Computed values

| Compound | System | Method | Remark | NQCC C_Q for ¹⁷O [MHz] |
|---|---|---|---|---|
| amorphous InGaZnO4 of low density (4.75 g/cm³) | O atom (bonded to 2 Ga and 1 Zn; 3.24 Å from the defect) at interstitial H (charge +1; as a hydroxyl; nearest metals Zn at 2.6 Å, In at 2.6 Å, In at 2.7 Å, Ga at 3.3 Å and Ga at 3.6 Å) | HSE06 on r2SCAN geometries | such values missed their lab check; a learned potential made the glass; includes a lasting rearrangement of the glass | 6.05 |